Simulation summary

[PET-OMat-S (machine-learned potential)] A15 Nb3In, point defect Ni_In, substituted fraction x = 1/8: substitution energy = -0.2 eV
[r2SCAN meta-GGA] rhombohedral Zr3NbO (space group R-3m): density of states within about 0.4 eV of the Fermi level = 0.738 states/eV per atom
[GAM] Y2SnTe4 (space group C2/m), (001) surface, 20.3 Å film: electron affinity = 4.3 eV
[mBEEF] MgNbZn2 (space group P4/mmm), (110) surface, 6.2 Å film: computed band gap = 0.0 eV
[GGA-PBEsol] trigonal V2PdAuS4 (space group P-3m1): lattice constant a = 3.107 Å, lattice constant c = 14.99 Å
[MS-PBEl] triclinic Sn2Ge2RuP4 (space group P1): hole mass (harmonic mean over directions) = 1.315 m_e
[DFT-LDA] Co3IrAl2Ga2 (space group Pmmm) (remark: doubtful: it includes the strain energy of another functional's geometry): energy of mixing from Co3IrAl4 and Co3IrGa4 in the Pmmm structure = 1.303 meV/atom
[r2SCAN+rVV10] Hf2Pt9Sb (space group P4/mmm), neutral Pt vacancy (site 2 of 4), 24-atom cell: density of states within about 0.4 eV of the Fermi level = 0.389 states/eV per atom
[N12-SX] orthorhombic Cu2SnS2Se (space group Cmc21), (110)-oriented surface, t_film = 5.8 Å: computed smallest direct gap = 1.649 eV
[SevenNet-0 (machine-learned potential)] tetragonal ordered Ba0.5Sr0.5LaTi2O6 (space group I4/mmm): highest zone-centre vibration of the computed cell = 634.4 cm⁻¹, energy of mixing from BaLaTi2O6 and SrLaTi2O6 in the P4/mmm structure = 1.510 meV/atom
[r2SCAN meta-GGA] shandite-type Pd3Tl2S2, point defect N_i^0, supercell size: 28 atoms: largest shift of a host atom = 0.527 Å
[r2SCAN+rVV10] tetragonal Ti2CoPd (space group P4/mmm), (110)-oriented surface, t_film = 7.9 Å (remark: doubtful): surface energy = 2.2 J/m²
[optB88-vdW] monoclinic NbWGe2Si2 (space group C2/m), (100)-oriented surface, t_film = 8.1 Å (remark: doubtful: it includes the strain energy of another functional's geometry): surface energy = 1.6 J/m²
[r2SCAN meta-GGA] HfZrTi6Mn4 (space group I4/mmm): volume = 15 Å³ per atom
[HSE06 hybrid DFT] rhombohedral CdZn2S3 (space group R3m), point defect Ga_Zn (site 1 of 2), substituted fraction x = 1/8 (remark: doubtful): net spin moment of the cell = 0.250 μB, largest spin moment on one atom = 0.077 μB
[GGA-PBEsol] Pd5PtAl2 (space group I4/mmm) (remark: doubtful: the cell and its end members may not have kept one structure): energy of mixing from Pt3Al and Pd3Al in the Pm-3m structure = -3.825 meV/atom
[SevenNet-l3i5 (machine-learned potential)] La3Cu (space group P4/mmm), (110) surface, 5.1 Å film: surface energy = 0.4 J/m²
[r2SCAN meta-GGA] monoclinic NbPtAg4 (space group P2/m): density = 11.78 g/cm³, mean distance to the nearest neighbour = 2.758 Å, mean distance from Ag to its 12 nearest neighbours = 2.891 Å
[GGA-PBEsol] AgCuZn2 (space group R-3m), (11-20) surface, 8.2 Å film: work function = 4.1 eV
[r2SCAN+D3(BJ)] RbLiSnCl6 (space group P312), (11-20) surface, 13.0 Å film: computed band gap = 1.8 eV
[GGA-PBEsol] monoclinic YMoN3 (space group P21/m), (110)-oriented surface, t_film = 8.9 Å: surface energy = 0.9 J/m²
[HSE06 hybrid DFT] Tl3Cd2I7 (space group Pbam), (010) surface, 14.7 Å film: computed band gap = 2.9 eV
[PBEsol+DMFT] hexagonal Ti2Cu3Si (space group P63/mmc), (10-10)-oriented surface, t_film = 4.2 Å: largest lasting moment of a d shell in the paramagnet = 0.737 μB, largest instantaneous moment of a d shell = 1.781 μB, mass enhancement of the quasiparticles = 1.528
[HSE06 hybrid DFT] tetragonal AgCd2GaTe4 (space group I-42m), point defect Al_Ga, substituted fraction x = 1/4: substitution energy = -0.4 eV